{"formula": "In2PSb(11-20) surface", "sg": "P3m1", "case": "thickness t = 4.4 Å", "xc": "DFT-PBEsol", "mean nearest-neighbour distance [Å]": 2.560, "geometric slab thickness excluding atomic radii [Å]": 3.173, "shortest interatomic distance [Å]": 2.486}
{"formula": "hcp Y", "sg": "P63/mmc", "case": "(11-20) surface, 7.2 Å film", "xc": "DFT-PBEsol", "mean nearest-neighbour distance [Å]": 3.395, "geometric slab thickness excluding atomic radii [Å]": 5.286, "shortest interatomic distance [Å]": 3.355}
{"formula": "InAl3", "case": "(0001) film, about 8 Å thick, with Ag for the outermost In", "xc": "DFT-PBE", "mean nearest-neighbour distance [Å]": 2.908, "vertical height h between the lowest and highest atoms [Å]": 4.931, "dNN between a substituted site and the rest of the film [Å]": 2.865}
{"formula": "NbTaC2", "sg": "P4/mmm", "case": "(110) surface, 11.2 Å film", "xc": "DFT-PBE", "mean nearest-neighbour distance [Å]": 2.182, "geometric slab thickness excluding atomic radii [Å]": 9.116, "shortest interatomic distance [Å]": 2.104}
{"formula": "zirconium germanate (ZrGeO4)", "sg": "I4_1/a", "case": "(001)-oriented surface, thickness t = 10.7 Å", "xc": "DFT-PBE", "mean nearest-neighbour distance [Å]": 1.857, "geometric slab thickness excluding atomic radii [Å]": 9.824, "shortest interatomic distance [Å]": 1.805}
{"formula": "MgIn", "sg": "P4/mmm", "case": "(110) surface, 14.0 Å film", "xc": "DFT-PBE", "mean nearest-neighbour distance [Å]": 3.189, "geometric slab thickness excluding atomic radii [Å]": 11.89, "shortest interatomic distance [Å]": 3.173}
{"formula": "δ′-Ti2N", "sg": "I41/amd", "case": "(001) surface, 11.0 Å film", "xc": "DFT-PBEsol", "mean nearest-neighbour distance [Å]": 2.037, "geometric slab thickness excluding atomic radii [Å]": 9.008, "shortest interatomic distance [Å]": 2.001}
{"formula": "zirconium dioxide (ZrO2)", "sg": "P4_2/nmc", "case": "(101)-oriented surface, thickness t = 8.8 Å", "xc": "DFT-PBEsol", "mean nearest-neighbour distance [Å]": 2.070, "geometric slab thickness excluding atomic radii [Å]": 7.509, "shortest interatomic distance [Å]": 2.037}